Computed values

SnCSi2O8 (space group C2), -2.25% biaxial strain in the (001) plane; DFT (PBEsol); calculated band gap: 2.7 eV
Cu3 Nb1 S2 Te2 (space group Cmm2); DFT (PBEsol) (remark: without LO-TO splitting); highest optical phonon frequency at Γ: 415 cm^-1
Fe (elemental iron) (space group Im3̄m), -1.6% biaxial strain parallel to (001); DFT-LDA; mass density: 9.023 g/cc; mean distance to the closest neighbouring atom: 2.373 angstrom; min. Fe–1NN distance: 2.373 angstrom; longest center-to-vertex distance in the Fe coordination polyhedron: 2.373 angstrom; lattice strain perpendicular to the (001) planes: 1.928 % [experimental value: unstrained Fe (alpha, Im-3m): density 7.874 g/cm³]
wurtzite GaN (space group P63mc), +1.5% biaxial strain in the (0001) plane, other dimensions held; GFN1-xTB (tight binding); E_strain: 4.198 meV/atom; mean in-plane stress (negative in compression): 3.335 GPa
Au1 Co3 Sn4 (space group C2/m); DFT (PBE); ΔE_f: 0.1 eV atom⁻¹
GeHfO4 (space group F-43m); DFT-LDA; lowest Γ-point phonon frequency excluding acoustic modes (imaginary reported as negative): 21.47 cm^-1; mean clamped-ion dielectric constant: 2.320; polarization-averaged long-wavelength refractive index: 1.523; birefringence Δn (n_e − n_o): 0.000
N2 Nb1 Ti1 (space group C2/m), uniaxial strain ∥ [010]: -0.75%; AM05; calculated band gap: 0.0 eV
Pt1 S2 Se2 Zr1, atomically thin sheet, uniaxial strain of +4.5% parallel to the shortest primitive vector, no Poisson relaxation; WC; harmonic average of the effective mass of holes over crystal directions: 0.643 m_0